First-principles data

[PBEsol] interstitial N at the (211) twin boundary in θ-CuAl2, 1.36 solute atoms/nm² (remark: not checked against measurements; may include another fault beside the boundary): segregation energy from the same sort of site in bulk CuAl₂ (negative if bound) at the most stable site = -0.24 eV